Computed values

Q: What does LAK on r2SCAN geometries give for a Zn atom (bonded to 4 O; 3.88 Å from the defect) at interstitial H (charge +1; as a hydroxyl; nearest metals Ga at 2.5 Å, Zn at 2.6 Å, Zn at 2.9 Å, Zn at 2.9 Å and Zn at 3.0 Å) in amorphous Ga-Zn mixed oxide with a molar Ga-to-Zn ratio of 1:5 (remark: such values missed their lab check; a learned potential made the glass)?
A: The ⁶⁷Zn quadrupolar coupling constant C_Q is -19.2 MHz.